DFT results

| formula | case | theory | remark | activation barrier from the separately adsorbed reactants [eV] |
|---|---|---|---|---|
| *CH$_2$NC + *O → *CHNC + *OH on Co(0001) | - | RPBE//rev-vdW-DF2 | - | 1.49 |
| the reaction MoCp(CO)2(NO)* + O* → Mo(cyclo[CCHCHCHCH])(CO)2(NO)* + OH* on Mo(111) | - | optB88-vdW//rev-vdW-DF2 | the same calculation in rev-vdW-DF2 missed its lab check; further bonds break past the saddle | 1.23 |
| *Ru(C$_2$H$_5$)Cl(CO)$_3$ + *H → *RuCl(CO)$_3$ + *C$_2$H$_6$ on Ru(0001) | - | r2SCAN+rVV10//rev-vdW-DF2 | the same calculation in rev-vdW-DF2 missed its lab check; a ligand is bound by another atom than usual | 1.25 |
| reaction NH3* + F* → NH2* + HF* on Rh(111) precovered with 6.0 N per nm² | periodic surface cell of 1.01 square nanometres | RPBE//rev-vdW-DF2 | the layer has a lower arrangement that the search missed; a lower minimum lies just before the saddle | 0.91 |
| the reaction Ni(dmap)* + O* → Ni(CH3N(CH2)CH2CH(CH3)O)* + OH* on Ni(111) | dmap: 1-dimethylamino-2-propoxide | r2SCAN+rVV10//rev-vdW-DF2 | the same calculation in rev-vdW-DF2 missed its lab check | 1.48 |
| *CHCHCHCHC(CH)O + *O → *CHCHCHCHC(C)O + *OH on Ir(211) | - | optB88-vdW//rev-vdW-DF2 | the same calculation in rev-vdW-DF2 missed its lab check | 1.63 |
| reaction Cu(Cp)* + H* → Cu* + CpH* on Cu(111) | - | RPBE//rev-vdW-DF2 | only an estimate, as no saddle converged | 1.87 |
| Al(N(CH$_3$)$_2$)2* + Ti(CH$_3$)Cl$_3$* → Al(N(CH$_3$)$_2$)2Cl* + Ti(CH$_3$)Cl$_2$* on the Al-terminated γ-TiAl(110) surface | - | r2SCAN+rVV10//rev-vdW-DF2 | the same calculation in rev-vdW-DF2 missed its lab check; close to its periodic image, so may depend on the cell's size; a lower minimum lies just before the saddle; the slab's lower magnetic state isn't used | 0.61 |
| *CCHCH(O)CH$_2$CC + *O → *CCCH$_2$CH(O)CC + *OH on W(110) | - | RPBE//rev-vdW-DF2 | - | 1.91 |
| reaction Ir(C2H4)2(Cp)* + H* → Ir(C2H4)2* + CpH* on Al/Ir-terminated IrAl(110) | - | optB88-vdW//rev-vdW-DF2 | the same calculation in rev-vdW-DF2 missed its lab check; DFT didn't follow the whole path | 1.03 |
| surface reaction TiCl$_4$* + H* ⟶ TiCl$_3$* + HCl* on the N/Ti-terminated TiN(100) slab | - | r2SCAN+rVV10//rev-vdW-DF2 | the same calculation in rev-vdW-DF2 missed its lab check; the saddle is only one stage's, and another may be higher; freeing the products takes more than this barrier; DFT didn't follow the whole path; a reactant or product has no intact minimum | 2.29 |
| reaction SiCH3* + H* → CH4* + Si* on Ru/Si-terminated CsCl-type RuSi(110) | - | RPBE//rev-vdW-DF2 | - | 2.42 |
| W(OH)Cl$_4$(a) + H(a) → WCl$_4$(a) + H$_2$O(a) on tetragonal WSi$_2$(112) (Si-terminated) | - | optB88-vdW//rev-vdW-DF2 | the same calculation in rev-vdW-DF2 missed its lab check; the surface itself rearranges; a lower path, on which other bonds change too, may exist; a much lower path may exist; only an estimate, as no saddle converged; a reactant or product has no intact minimum; further bonds break past the saddle | 2.98 |
| step Si$_3$H$_8$* + F* → SiH$_3$SiH$_2$SiH$_2$* + HF* on TaSi$_2$(10-12) with Si termination | - | rev-vdW-DF2 | this method missed its lab check; a lower path, on which other bonds change too, may exist; only an estimate, as no saddle converged | 1.85 |
| reaction Mo((CH3)3CN)2(N(CH3)2)2(NH2)* + H* → Mo((CH3)3CN)2(N(CH3)2)(NH2)* + HN(CH3)2* on Mo/N-terminated β-Mo2N(001) | - | optB88-vdW//rev-vdW-DF2 | the same calculation in rev-vdW-DF2 missed its lab check | 1.23 |
| reaction Al(CH3CH(CH2)CH3)3* + Ti(N(CH3)2)2Cl2* → Al(CH3CH(CH2)CH3)3Cl* + Ti(N(CH3)2)2Cl* on Al-terminated Al3Ti(110) | - | optB88-vdW//rev-vdW-DF2 | the same calculation in rev-vdW-DF2 missed its lab check | 0.41 |